Computed values

[HSE06 hybrid DFT] LuAg2 (I4/mmm): energy of formation = -0.31 eV per atom
[B3LYP] CrCl2 (Pnnm): calculated least direct gap = 4.19 eV
[optB88-vdW] Ce3Ga3Ge2O10S3 (P-62c): lattice constant a = 10.167 Å, lattice constant c = 7.413 Å
[PET-MAD (a learned potential that was trained on r2SCAN), at its own relaxed structure and not DFT's] Ru2Si3 (Pbcn): energy of formation = -0.62 eV per atom